Q: What does r2SCAN+D3(BJ) give for BiSb5Se6Te3 (space group P1)?
A: The calculated widest gap near the Fermi level is 0.590 eV and the calculated gap between filled and empty levels is 0.590 eV.

Task: estimate the MACE-MPA-0 (machine-learned potential) result for Zn3Cd3SnGe5As12 (space group P1).
Answer: shear modulus (Hill average) 21.16 GPa, Young's modulus (Hill average) 56.44 GPa, highest zone-centre vibration of the computed cell 245.7 cm⁻¹, energy of mixing from ZnCdGe2As4 and ZnCdSn2As4 in the P1 structure 2.236 meV/atom, Poisson's ratio (Hill average) 0.334 and longitudinal speed of sound in a polycrystal 4.032 km/s

Q: What does HSE give for a Cd atom occupying a Zn lattice site (Cd$_{\mathrm{Zn}}$) in Cu$_{3}$Zn (space group I4/mmm) (1 of 9 replaced)?
A: The substitution energy is 0.49 eV.

Q: What does GGA-PBEsol give for CaTcF$_{6}$ (space group Fm$\bar{3}$m) (remark: doubtful: the average over energy may be far from the value at the Fermi level itself, and can even change the other way)?
A: The density of states within about 0.4 eV of the Fermi level is 1.026 states/eV per atom.

Q: What does HSE06+D3(BJ) give for Ga2Se3 (space group C2/m)?
A: The calculated widest gap near the Fermi level is 1.989 eV and the calculated gap between filled and empty levels is 1.989 eV.
When Ga2Se3 (β, Cc) is measured, the band gap is 2.04 eV (77 K, indirect, electroabsorption).

Task: estimate the HSE12s result for a (11$\bar{2}$0) surface slab of TiAgIn (around 9 Å in thickness).
Answer: calculated band gap 0.00 eV

Q: What does GGA-PBEsol give for the (001) surface of CsAlSe2 (space group C2/c) (11.1 Å film)?
A: The electron affinity is 2.71 eV.

Q: What does HSE give for a Li atom occupying a Zn lattice site (Li$_{\mathrm{Zn}}$) in CsRb$_{3}$Zn$_{2}$Sn$_{2}$ (space group Pm) (1 of 8 replaced)?
A: The calculated widest gap near the Fermi level is 0.535 eV, the calculated gap between filled and empty levels is 0.000 eV, the net spin moment of the cell is 1 μB and the largest spin moment on one atom is 0.124 μB.